Calculated properties

Compound & Space group & System & Method & Remark & Result \\
\hline
one Pb atom on an unsupported 1H-MoS2 monolayer in which a single Mo is replaced with Nb & - & - & RPBE on r²SCAN+rVV10 geometries & not checked against measurements & through-plane migration barrier across the sheet from the landing site 8.36 eV \\
polar orthorhombic (Pca21) HfO2 with Sc on 3.12% of the cation sites and V on 3.12% of the cation sites & - & stress-free, one quasi-random Hf30ScVO64 cell, lowest unconstrained path found for polarization reversal in 32 formula units & r²SCAN+rVV10 & - & cell volume per cation at the saddle point 33.22 Å³; computed band gap (at the transition state) 2.58 eV \\
ZrC & Fm-3m & Ir migration by the vacancy mechanism, on Zr's site, paired with a vacancy of Zr, rich limits set by the pure elements or spontaneous vacancies, ignoring other compounds & PBEsol on r²SCAN geometries & the same calculation in r2SCAN missed its lab check; a lower path may be missing; diffusion in real samples may be far faster & activation energy for diffusion including vacancy formation in the zirconium-rich limit 10.49 eV; activation energy for diffusion including vacancy formation in the carbon-rich limit 9.53 eV \\
Mg adatom on θ-TaN(0001) with 1 ML NH at the next N sites & - & unreacted with the surface & r²SCAN+rVV10 & this method missed its lab check; the program warned about an electronic state; the slab's magnetism may be an artefact; an idealized termination & adatom binding energy Eb, free-atom reference (positive = bound) 2.00 eV \\
α-cristobalite SiO2(101) surface with 4.9 single silanol groups per nm² & - & band of the symmetric N-C stretch of CH3 bonded to N (3 modes per cell) at the reacting site after the step O-H* + HfCp(NMe2)3 → O-Hf(NMe2)3* + CpH, 1.6 nm² cell & rev-vdW-DF2 & the product may have lower forms & avg. bond length (stretching bonds) 1.462 Å \\
a-GaZnO (Ga:Zn = 1:1) & - & Zn atom (bonded to 4 O; to 5 O without the defect; 2.35 Å from the defect) at interstitial H (charge +1; as a hydroxyl; nearest metals Zn at 2.3 Å, Zn at 2.4 Å, Zn at 2.4 Å, Zn at 2.6 Å and Ga at 3.6 Å) & r2SCAN & not checked against measurements; a learned potential made the glass; without the cell's charged background, about 0.2 eV higher per unit of positive charge; with the core hole its sign may differ & initial-state chemical shift of the Zn 1s binding energy from its mean in the defect-free film 0.10 eV; initial-state Zn 1s core-level binding energy shift relative to the same atom in the defect-free structure 0.07 eV \\
Al4Sb3As & P-43m & Mn on Al's site, an ordered alloy & HSE06 & this method missed its lab check & upper limit of the stable charge-state range 0.00 e; lowest stable defect charge state -1 e \\
a-InGaZnO4 with each replaced O exchanged for 2 F, 0.9 per nm², starting from the bare surface & - & recoil ejection of F from the surface, kick along the outward normal to the F atom, which has 1 F-In and 1 F-Ga bonds to the surface and is outermost, 1.16 nm² cell at 0 K & PBEsol on r²SCAN geometries & not checked against measurements; a learned potential made the glass & single-point removal energy of neutral F with no geometry optimization 5.90 eV \\
the gas-phase addition VOCl3 + HI → V(OH)Cl3I & - & - & CCSD(T)//ωB97X-D3(BJ) & not checked against measurements & ΔH_rxn at 298 K 78.9 kJ/mol \\
a shorted capacitor of polar (Pca21) Hf0.5Zr0.5O2 (001) between Si-ended CoSi2(001) electrodes & - & 8 cation planes thick, ordered alloy, fluorite-type CoSi2 strained to fit the film, abrupt single-domain model, polarization counted from cubic fluorite, with 1/2 O removed and 1/2 F added for each outermost cation at its top interface, polarized away from the top interface & r²SCAN+rVV10 & not checked against measurements & mean out-of-plane polar cation–anion displacement δz in the bulk crystal 0.29 Å \\
rutile O2Sn & P42/mnm & carbon substitutional on oxygen, net spin 1 μB at charge +5 and 0 μB at charge +4, in a metastable form at charge +4 & HISS & it has rearranged away from the named sites; one charge is never the lowest (negative U); the same atoms are lower as another defect; an unsure charge correction & ΔQ (+5/+4) 4.84 amu^½ Å; maximum atomic displacement between charge states +5 and +4 0.31 Å \\
ZrS2-supported HfSSe layer (S-Hf-Se bottom to top) under the AbC AbC → AbC BcA sliding transition & - & sites lettered from the bottom, anions in capitals, strained to a common lattice & r²SCAN+rVV10 & not checked against measurements & binding energy between the layers in AbC AbC stacking 16.99 meV/Å²; sliding barrier relative to AbC AbC stacking 25.06 meV per unit cell; areal energy barrier to sliding, leaving the AbC AbC stacking configuration 2.135 meV/Å²; interlayer sliding barrier out of the AbC BcA stacking 4.28 meV per unit cell; interlayer shear strength τs out of AbC AbC stacking 414 MPa \\
isolated Mn atom on TiN(111) capped with a complete layer of O on the lattice sites of the next N layer & - & - & r²SCAN+rVV10 & this method missed its lab check on barriers; an idealized termination & lowest hopping diffusion barrier 0.399 eV \\
a-In-Ti-O (In:Ti = 5:1) containing an H_i defect & - & mean over sites & HSE06 & a learned potential made the glass; not checked against measurements & Ea,min (single proton hop to another O, q = +1) 0.77 eV \\
zinc-blende BP & F-43m & H on P's site, charge -1, 1 unpaired electron, H relaxed off the site, no free-carrier scattering, 1e20 defects/cm³ & r²SCAN + T-matrix and Boltzmann transport & this method missed its lab check on dopants that give free carriers; leaves out scattering by the defect's spin or reorientation & reduction in lattice thermal conductivity at 300 K 66 %; excess thermal resistivity at 300 K 4.1 m K/kW \\
a shorted capacitor of polar (Pca21) Hf0.5Zr0.5O2 (001) between O-ended RuO2(100) electrodes & - & 8 cation planes thick, ordered alloy, rutile RuO2 strained to fit the film, abrupt single-domain model, polarization counted from cubic fluorite, with 1/2 O added for each outermost cation at its top interface, polarized away from the top interface & r²SCAN+rVV10 & not checked against measurements; sensitive to spin; the film became distorted at an interface & out-of-plane E-field in the film (negative if depolarizing) -10.6 MV/cm \\